Computed values

| Formula | Symmetry | Case | Theory | Remark | Computed band gap [eV] | measured |
|---|---|---|---|---|---|---|
| Ag2S2Sr | P-3m1, #164 | - | HLE16 | - | 2.43 | - |
| AlAs2B3P2 | P3m1, #156 | under biaxial strain of +2% in the (0001) plane, other dimensions fixed | WC+SOC | - | 0.00 | - |
| F4Pd | Fdd2, #43 | - | r2SCAN+D3(BJ)-ATM | - | 1.30 | - |
| S8TaV2W | Pmm2, #25 | under biaxial strain of +2.4% in the (010) plane, other dimensions fixed | HSE06+D3(BJ) | - | 0.00 | - |
| ordered Cd0.5Hg0.25Zn0.25Te | Cm, #8 | - | HSE06 hybrid DFT | - | 1.13 | - |
| PdMnO2 | R-3m | - | HSE06 hybrid DFT | doubtful: the run may have ended in a false, metastable or unconverged electronic or spin state | 0.00 | - |
| Mo3S3Se2Te | Cm, #8 | under biaxial strain of +1.5% in the (001) plane | rVV10 | - | 0.63 | - |
| BaSrO4 | Cmmm | - | RS-DDH | - | 5.48 | - |
| YCuSe2 | P3m1 | - | SCAN | - | 1.44 | - |
| As4Ga2SiZn | I-42m, #121 | under biaxial strain of +2% in the (100) plane | OFR2 | - | 0.79 | - |
| Ga2Sc3N5 | C2/m | - | r2SCAN+rVV10 | - | 1.22 | - |
| ordered Cd0.4Hg0.4Zn0.2Se | Cm, #8 | under biaxial strain of +1.5% in the (001) plane | SG4 | - | 0.00 | - |
| F3IPdRb2 | Amm2, #38 | - | HSE06 hybrid DFT | - | 2.00 | - |
| TiPt2S2Se4 | C2/m | on the lattice of HfPt2S2Se4 | HSE06+D3(BJ) | - | 0.73 | - |
| AuIn3As2Te2 | P-4m2 | at 6 GPa | HSE06 hybrid DFT | - | 0.24 | - |
| MnTe | I-4m2 | - | DD-r2SCANH | - | 2.99 | MnTe (NiAs type, P63/mmc): band gap = 1.3 eV |
| Cs2NaInBr6 | Fm-3m | - | DFT-LDA | - | 1.72 | - |
| Mo2BGe | P63/mmc | - | HSE06 hybrid DFT | - | 0.00 | - |
| L12 Ni3Ge | Pm-3m | -4.5% biaxial strain in the (111) plane | rSCAN | - | 0.00 | - |
| Ba2N2H | C2/c | -1% biaxial strain in the (001) plane | DFT (PBEsol) | - | 0.00 | - |
| AgAlSiSe4 | I-4 | +2% uniaxial strain along [001] | DFT (PBEsol) | - | 1.86 | - |
| NiAs-type MgSe | P63/mmc, #194 | under biaxial strain of +3% in the (0001) plane, other dimensions fixed | HSE06 hybrid DFT | - | 2.86 | unstrained MgSe (zinc blende, F-43m): band gap = 4.05 eV (300 K) |
| hexagonal O3TiZn | - | - | PBE0 | - | 5.51 | band gap = 3.06 eV |
| As2W | P63/mmc, #194 | - | r2SCAN-L | - | 0.00 | - |